DFT results

monoclinic Cm(IO₃)₃ (space group P2₁/c); r²SCAN; distance between the nearest iodine and oxygen atoms: 1.79 angstrom; nearest-neighbour distance d(Cm–O): 2.33 angstrom
monoclinic Sn₂ZnAu₂ (space group P2₁/m); r²SCAN; Fermi-level DOS projected onto Au 5d orbitals (per eV per Au atom): 0.087; Fermi-level DOS projected onto Zn 3d orbitals (per eV per Zn atom): 0.006; Fermi-level DOS projected onto Sn 5s orbitals (per eV per Sn atom): 0.088; Fermi-level DOS projected onto Sn 5p orbitals (per eV per Sn atom): 0.44
hexagonal MnHfGe (space group P6̄2m); r²SCAN; mean combined spin moment of each Mn atom and the polarization it induces: 2.81 μB
cubic AlIr₂Mg₃ (space group Fd3̄m); r²SCAN; Vzz at the Mg nucleus: -2.88 ×10²¹ V/m²; asymmetry parameter of the electric field gradient at Mg: 0.32; magnitude of CQ(Mg): 13.9 MHz; Mg NQR frequency ν_NQR (highest line): 4.08 MHz; Vzz at the Al nucleus: -1.76 ×10²¹ V/m²; asymmetry parameter of the electric field gradient at Al: 0.00
rhombohedral Ir₃Co₂ (space group R3̄m); r²SCAN; total magnetic moment per atom: 0.00 μ_B/atom
triclinic Fe₅Li₅Si₇O₂₄ (space group P1); r2SCAN+U; m*_DOS (electrons): 14 m_e; 300 K effective density of conduction-band states NC: 1.3e+21 cm^-3; E(next same-spin CB) − E(lowest CB): 0.14 eV; spin splitting between the conduction band edges: 0.17 eV; effective mass of a hole (m*h): 7.6 m_e; hole density-of-states effective mass: 4.4 m_e
CoNi4Ru (space group C2/m); r²SCAN; single-crystal elastic constant C46: 1.0 GPa
monoclinic C₈H₁₄O₆ (space group P2₁); r2SCAN+rVV10; convex hull distance ΔE_hull: 216 meV per atom; cohesive energy per atom: 4.47 eV atom⁻¹; density: 1.59 g/cm^3
monoclinic (NH₄)₂Mn₃(P₂O₇)₂·2H₂O (space group P2₁/c); r2SCAN+U+rVV10; effective DOS Nv (T = 300 K): 1.9e+21 cm^-3; energy offset ΔE to the next same-spin valence band: 0.00 eV; E_VBM − E_VBM(opposite spin): 0.09 eV
AgHgNiF6 (space group C2/c); r2SCAN+U; computed VBM–CBM gap: 0.95 eV
orthorhombic Ba₇SbSe₅ (space group Cmcm); r2SCAN+rVV10; number of electrons in occupied 4p states per Se atom: 5.5; occupied Se 4p band centre relative to EF: -3.32 eV
orthorhombic Cu₂CoSc₄ (space group Cmmm); r²SCAN; average QTAIM charge of Sc: 1.39 e; average QTAIM charge of Co: -1.93 e; average QTAIM charge of Cu: -1.81 e